First-principles data

Compound, Case, Functional, Remark, "Minimum removal energy over the sites sampled, any ligands coming from the surface [eV]"
"initially bare amorphous InGaZnO4, after adsorbing 12.0 HCl per nm²", "removal of one surface atom as ZnCl2(g), 1.16 nm² cell", r²SCAN+rVV10, "not checked against measurements; a rebuilt layer, which a real surface needn't reach; an upper bound; one patch of a glass that a learned potential made", 1.89